Computed values

germanium-I, V$_{Ge}$–V$_{Ge}$, in its lowest form at each charge
functional: DD-r²SCAN
remark: the spin is unsure
Ω$_{rel}$ for q = -3 with E$_F$ at the valence-band maximum: -27.1 Å³
relaxation volume in charge state -3 with the Fermi level at the conduction band minimum: -50.4 Å³
minimum dE_f/dε over defect orientations for biaxial tensile strain in the (001) plane, q = -3, E$_F$ at the VBM: 145 meV/%
maximum dE_f/dε over defect orientations for biaxial tensile strain in the (001) plane, q = -3, E$_F$ at the VBM: 199 meV/%
lowest slope of formation energy vs. tensile strain among defect orientations, uniaxial stress along [110], charge -3, Fermi level at the valence band maximum: 54 meV/%
max. dE_f/dε over orientations (uniaxial stress ∥ [110], tensile ε > 0, q = -3, E$_F$ = E$_{VBM}$): 141 meV/%

NbSi$_2$ (niobium disilicide) in P6$_2$22, Al diffusing by the vacancy mechanism, on Si's site, paired with a vacancy of Si, rich limits set by the pure elements or spontaneous vacancies, ignoring other compounds
functional: optB86b-vdW on r²SCAN geometries
remark: the same calculation in r2SCAN missed its lab check; diffusion in real samples may be far faster
activation energy of diffusion with equilibrium vacancies, Nb-rich: 2.38 eV
activation energy of diffusion with equilibrium vacancies, Si-rich: 3.18 eV

Ru(10$\bar{1}$0) slab with a single Rh-for-Ru substitution at 3.0 Å depth
functional: rev-vdW-DF2
remark: this method missed its lab check on pure metals
ΔE$_{sub}$ (Rh from Rh(s), Ru to Ru(s)): 0.04 eV
E$_{seg}$ (vs. equivalent site 4.6 Å deep, negative when this site is preferred): 0.10 eV

Ni(CH2CHCH2)Cp adsorbed on Al-terminated NiAl(100)
functional: detailed balance with unit sticking on r²SCAN+rVV10//rev-vdW-DF2
remark: the same calculation in rev-vdW-DF2 missed its lab check on binding energies
log10 k$_{des}$(200 °C) in s⁻¹: -23.5
log10 k$_{des}$(300 °C) in s⁻¹: -16.1
log10 k$_{des}$(400 °C) in s⁻¹: -11.0

zinc-blende GaP in F-43m, Si on Ga's site next to interstitial H, charge +1, spin 1/2, about C3v symmetry
functional: DD-PBE0 on HSE06 geometries
remark: this charge is never the stable one
net spin magnetization summed over all Ga sites: 0.11 electrons
net spin magnetization summed over all H sites: 0.15 electrons
net spin magnetization summed over all P sites: 0.54 electrons
net spin magnetization summed over all Si sites: 0.21 electrons

near-surface S diffusion into the Si-terminated C54-TiSi$_2$(111) slab, axes a < b < c, 1.5 S atoms/nm², from its most stable site on the surface to that up to 2.15 Å deep
functional: rev-vdW-DF2
remark: not checked against measurements; the clean surface is partly reconstructed; the saddle leads to a state with a displaced host atom
E$_a$ (overall, without ZPE): 3.42 eV
ΔE$_{ZPE}$ (transition state minus initial state): 0 eV

ZB gallium monoarsenide, Sn$_{As}$ center, charge +1, 2 unpaired electrons, no free-carrier scattering, 1e20 defects/cm³
functional: HSE06 (partly with r²SCAN force constants) + T-matrix and Boltzmann transport
remark: the same calculation in r2SCAN missed its lab check on dopants that give free carriers; the defect's scattering is probably a little low; leaves out scattering by the defect's spin or reorientation; rough, as its electronic state depends on the k-points
reduction in lattice thermal conductivity at 300 K: 45 %
additional thermal resistivity at 300 K: 18 m K/kW

beta-carborundum, C$_{Si}$–Al$_{Si}$, in its lowest form at each charge
functional: r²SCAN
remark: not checked against measurements
minimum principal component of the elastic dipole tensor for q = 0 (positive = expansive): -12.8 eV
second-largest principal component of the elastic dipole tensor for charge state 0 (positive if the defect expands the lattice): -6.7 eV
highest principal component of the elastic dipole tensor, P$_{max}$ (charge state 0, positive for expansion of the host): -6.5 eV

adlayer of PtCp on Pt(111), 1.69 nm² cell
functional: optB88-vdW//rev-vdW-DF2
remark: not checked against measurements; at best metastable in rev-vdW-DF2; a forced packing, past saturation
mean reaction energy per adsorbate for forming the adlayer from Pt(s), CH$_4$(g) and H$_2$(g), at 5.9 nm⁻²: 6.11 eV

c-boron nitride, Cr$_{B}$ center, charge -2, spin 5/2, about Td symmetry, nucleus: Cr with 4 N at 1.88 Å, part of the defect and with the most spin
functional: r²SCAN on HSE06 geometries
spin-up minus spin-down electron count in the atom's Voronoi cell: 3.509 electrons

diamond cubic Si in Fd-3m, interstitial Cu, charge 0, spin 1/2, about Td symmetry, nucleus: Si with 4 Si at 2.36 Å, 7.09 Å from the atom with the most spin, mean of 4 alike
functional: DD-PBE0 on HSE06 geometries
remark: probably depends on the cell's size; rough, as it's sensitive to the k-mesh; the isotropic part lacks core polarization
Si-29 contact hyperfine constant: -6.49 MHz
b(²⁹Si) (A∥ = a + 2b): -0.06 MHz

amorphous In-Ga-Zn oxide (In:Ga:Zn = 2:3:1), Ga atom (with a share of the trapped electrons; neighbours O at 1.87, 1.91 and 1.94 Å; nearest metal Ga at 2.39 Å; 4.64 Å from the defect) at interstitial H (charge -1; as a hydroxyl; nearest metals Ga at 2.3 Å, Zn at 2.5 Å, In at 2.6 Å, Ga at 3.1 Å and In at 3.1 Å)
functional: LAK ΔSCF on r²SCAN geometries
remark: not checked against measurements; a learned potential made the glass; metals trap two of the electrons, and in HSE06 such forms are almost never as stable as charge +1; includes a lasting rearrangement of the glass; without the cell's charged background, about 0.2 eV higher per unit of positive charge
Ga 2p XPS binding energy shift vs. the mean over Ga atoms in the defect-free film: -0.29 eV